Calculated properties

- bond-breaking step CH3OH* → CH3O* + H* on oxygen-precovered iridium (111), 9.7 O nm⁻², simulation cell of 1.03 nm² in the surface plane: harmonic transition-state theory on optB88-vdW//rev-vdW-DF2 (remark: the same calculation in rev-vdW-DF2 missed its lab check on clean surfaces' barriers; the barrier may be too high, as the path starts above the reactants' lowest state; the layer rearranges into a higher form than its reference, and a lower one may exist; the search may have missed a lower arrangement of the layer) log₁₀ of the reaction probability per gas-surface collision at 300 °C, without blocking by the layer -10.1
- CH2CHCHCH2 loss from Mo(CH2CHCHCH2)3* to give Mo(CH2CHCHCH2)2* and CH2CHCHCH2* on Mo(110) with a pre-existing adlayer of 1.7 CH2CHCHCH2 per nm², simulation cell of 1.75 nm² in the surface plane: harmonic transition-state theory on RPBE//rev-vdW-DF2 (remark: the barrier may be far too high, as the path may not begin at the reactant's lowest pose; a lower path, on which other bonds change too, may exist; any barrier to entering the layer is left out; only an estimate, as no saddle converged; may be too fast, as any rise to the separated fragments isn't counted) log₁₀ of the reaction probability per gas-surface collision at 300 °C, without blocking by the layer -16.8